Simulation summary

DFT-r2SCAN predicts that Fe3RhIr12 (P4/mmm) has an average net Bader charge per Fe atom of 0.91 e, an average net Bader charge per Rh atom of 0.19 e and an average net Bader charge per Ir atom of -0.24 e.
r2SCAN+rVV10 predicts that Bi3SbSe3 (P21/m) has an average net Bader charge per Bi atom of 0.88 e, an average net Bader charge per Sb atom of -0.45 e and an average net Bader charge per Se atom of -0.73 e.